crystal; space group; case; functional; remark; result; experimental value
Ga6P5As; Pm; Al substituting for Ga (site 3 of 6), 1 in 12; DFT-PBE; -; "lattice constant a 6.793 Å; lattice constant b 3.921 Å; lattice constant c 9.597 Å; mean distance from the doped site to its 4 nearest neighbours 2.405 Å; change in volume per atom 0.032 %"; -
GeTiO4; Cmmm; Nb substituting for Ti, 1 in 4; DFT-r2SCAN; doubtful: it includes the strain energy of another functional's geometry; substitution energy 2.05 eV; -
intermetallic RuCuAl4; #11; -; DFT-PBEsol; -; volume 16.0 Å³ per atom; -
nickel gallium antimonide Ni2GaSb; #31; (100) facet, 3.7-Å-thick slab; DFT-PBEsol; -; work function 4.51 eV; -
strontium tin phosphide SrSnP; -; (100) surface slab, film thickness ~9 Å, plane indexed on the ordered lattice, Ga replacing the outermost Sn atoms; DFT-PBE; -; work function 2.75 eV; -
NiCo2S4; I41/amd; Cr substituting for Ni, 1 in 4; DFT-r2SCAN; -; "density of states within about 0.4 eV of the Fermi level 0.477 states/eV per atom; spin polarisation near the Fermi level 12.31 %; net spin moment of the cell 2.736 μB; largest spin moment on one atom 2.698 μB"; -
Ta3NbC4; Pm-3m; -; DFT (LDA); -; energy of formation -0.69 eV per atom; -
rhombohedral Bi2Se3; R-3m; sheet, 3 layers; DFT (LDA); -; cleavage energy 0.29 J/m²; -
MoSeTe; #187; -; PBE+D3(BJ); -; "lattice constant a 3.383 Å; lattice constant c 13.21 Å"; -
ordered In0.2Ga0.8Sb; #8; neutral vacant Ga site (site 3 of 4), 30-atom supercell, referenced to the pure elements; DFT-PBEsol; -; defect formation energy 1.91 eV; -
HfSnS3Se; P3m1; As substituting for Se, 1 in 4; DFT-PBE; doubtful: it includes the strain energy of another functional's geometry; substitution energy 2.21 eV; -
ordered Ga0.6Al0.4P0.6As0.4; #8; Zn replacing Ga (next to 4 As), on 1 of 9 sublattice sites; DFT (LDA); -; "calculated widest gap near the Fermi level 0.897 eV; calculated gap between filled and empty levels 0.000 eV"; -
AgGaSeTe; #156; -; DFT-PBEsol; -; "density of states within about 0.2 eV of the Fermi level 0.362 states/eV per atom; mean Fermi velocity 6.496 10⁵ m/s"; -
intermetallic Al2Cu; #10; (001) facet, 13.2-Å-thick slab; PET-OMat-S (machine-learned potential); -; surface energy 0.92 J/m²; -
barium bismuth niobium oxide Ba2BiNbO6; #87; -; DFT-PBEsol; -; static permittivity 119.3; -
ordered SnS0.5Se0.5; #166; neutral vacant Sn site, 28-atom supercell, referenced to the pure elements; DFT (LDA); doubtful: it includes the strain energy of another functional's geometry; defect formation energy 1.04 eV; -
intermetallic MgAg2; #71; (001) facet, 13.3-Å-thick slab; DFT-PBE; doubtful: it includes the strain energy of another functional's geometry; surface energy 0.96 J/m²; -
tantalum tungsten nitride TaW2N3; #155; -; WC; doubtful: it includes the strain energy of another functional's geometry; energy of mixing from WN and TaN in the P-6m2 structure -7.203 meV/atom; -
intermetallic IrCo3; #187; neutral vacant Co site (next to 12 Co), calculated in a cell of 36 atoms; DFT-PBEsol; -; "mean outward shift of the defect site's first shell of neighbours -0.009 Å; largest shift of a host atom 0.043 Å"; -
LaSbTe; #129; (100) facet, 10.9-Å-thick slab; MS2; doubtful: it includes the strain energy of another functional's geometry; surface energy 0.93 J/m²; -
Al2TaVO8; Cm; neutral O vacancy (site 5 of 8), 36-atom cell; DFT-PBEsol; -; net spin moment of the cell 2 μB; -
NiNbO4; P2/c; (001) surface, 7.5 Å film; DFT-HSE06; -; largest spin moment on one atom 0.950 μB; -
Si3CGe2; Imm2; (100) surface, 7.2 Å film; PET-MAD-S 1.6 (machine-learned potential); -; surface energy 1.20 J/m²; -
TiZrPTe2; #160; -; DFT (LDA); -; energy of formation -1.11 eV per atom; -
wulfenite (PbMoO4); #88; -; DFT-PBEsol; -; calculated band gap 2.57 eV; -
intermetallic Au2CuSn3; #164; Ag replacing Au (next to 2 Cu and 6 Sn), 8.33% Ag-doped; DFT-PBEsol; -; density of states within about 0.4 eV of the Fermi level 0.328 states/eV per atom; -
GeSb2Te4; #160; -; r2SCAN+rVV10; -; "lattice constant a 4.245 Å; lattice constant c 42.06 Å; density 6.272 g/cm³; mean distance to the nearest neighbour 2.968 Å; mean spacing of the layers 14.02 Å"; GeSb2Te4 (stable, layered, R-3m): density = 6.467 g/cm³ (calculated from lattice parameters)
ordered Rb0.5K0.5Cl; #123; (110) facet, 9.4-Å-thick slab; DFT-PBE; doubtful: it includes the strain energy of another functional's geometry; surface energy 0.07 J/m²; -
ordered In0.2Ga0.4Al0.4As; #8; -; DFT-PBE; -; "lattice constant a 13.64 Å; lattice constant b 4.118 Å; lattice constant c 10.10 Å; density 4.588 g/cm³; mean distance to the nearest neighbour 2.498 Å; β of the conventional cell 119.4 °"; -
Lu2VAsO8; #119; -; DFT-PBEsol; -; mean electron mass 2.10 electron masses; -
Al4As3P; P-43m; -; DFT-PBEsol; -; energy of formation -0.47 eV per atom; -
hafnium zirconium nitride HfZr2N3; #10; neutral interstitial N, 24-atom supercell, referenced to the pure elements; PET-OMat-S (machine-learned potential); -; defect formation energy 2.93 eV; -